Computed values

monoclinic hafnium(IV) oxide, tungsten-on-hafnium substitution, charge -2, spin 1, about C1 symmetry, nucleus: W with 6 O at 2.03 to 2.36 Å, part of the defect and with the most spin by r²SCAN on HSE06 geometries (remark: this charge is never the stable one) -> net spin on the atom (in its Voronoi cell) 1.501 electrons
4H-carborundum, tantalum in an interstitial position, 4H polytype, charge 0, spin 1/2, about C3v symmetry, nucleus: Si with 4 C at 1.87 to 1.89 Å, 3.68 Å from the atom with the most spin, mean of 3 alike by PBEsol on HSE06 geometries -> net spin on the atom (in its Voronoi cell) 0.005 electrons